{"compound": "CsFePO4·6H2O", "space_group": "Imm2", "method": "r2SCAN+U", "E_hull [meV per atom]": 0.0, "density [g cm⁻³]": 2.56}
{"compound": "MgCd2WO6", "space_group": "P21/c", "method": "HSE", "calculated VBM–CBM gap [eV]": 4.04}
{"compound": "Y8Sn3GeTe4", "space_group": "R-3m", "method": "r2SCAN+rVV10", "average Bader volume per Y atom [Å3]": 17.1, "average Bader volume per Sn atom [Å3]": 41.7, "average Bader volume per Ge atom [Å3]": 37.4, "average Bader volume per Te atom [Å3]": 42.0}
{"compound": "NbPtZn", "space_group": "P6_3/mmc", "method": "r²SCAN", "cell volume per atom [Å3/atom]": 15.3}